Calculated properties

At the r2SCAN level, neutral antisite Se on the Te sublattice (Se_{Te}) (site 2 of 4) in trigonal SeTe2Zn3 in P3m1, no. 156 (36-atom supercell, referenced to the pure elements) (remark: doubtful: it includes the strain energy of another functional's geometry) shows a formation energy of -0.64 eV.

According to r2SCAN+rVV10, orthorhombic AlMo3(010) in Immm, no. 71 (6.6 Å thick film) has a work function Φ of 4.93 eV.

According to HSE06@PBE, rhombohedral SnTe2Zn in R3m, no. 160 has a calculated band-gap energy of 0.25 eV.

At the PBEsol level, rhombohedral ordered Ca0.5Sr0.5F2(11-20) in R-3m, no. 166 (5.9 Å thick film) shows a CBM depth below vacuum of 0.96 eV.

At the PET-OMat-S (machine-learned potential) level, tetragonal ordered AlP0.4As0.6 in I-4m2, no. 119 shows a single-crystal elastic constant C44 of 53.80 GPa, a Poisson's ratio (Voigt–Reuss–Hill average) of 0.258, a theoretical Vickers hardness (H_v, empirical model) of 6.333 GPa, a longitudinal acoustic velocity (polycrystalline average) of 6.418 km/s, a transverse acoustic velocity v_T in polycrystalline form of 3.665 km/s and a Debye temperature derived from elastic moduli of 430.0 K.

At the r2SCAN level, a sheet of In3GaTe2SeS shows a formation enthalpy of -0.55 eV atom⁻¹.

According to LDA, rock-salt InN(110) (6.7 Å thick film) has a work function Φ of 4.94 eV.

According to PBE, a neutral Li interstitial in Zr3HfO8 in Amm2 (24-atom cell) has a cell spin magnetic moment of 0.969 Bohr magnetons and a maximum atom-resolved spin moment of 0.136 Bohr magnetons.

At the optB88-vdW level, the (100) surface of Ga2AlSbAs2 in I-4m2 (8.2 Å film) shows a CBM depth below vacuum of 4.10 eV.

According to PBE, tetragonal ordered Zr0.5Hf0.5N(110) in P4/mmm, no. 123 (9.0 Å thick film) (remark: doubtful: it includes the strain energy of another functional's geometry) has a surface energy γ of 1.50 J/m2.

According to HSE06, tetragonal GeSe2(110) in I-42d, no. 122 (8.5 Å thick film) has an ionization energy of 6.81 eV.

According to HSE06, monoclinic GeN4Si2 in Pm, no. 6 has a calculated largest gap near E_F of 5.035 eV and a calculated HOMO-LUMO energy gap ΔE_HL of 5.035 eV.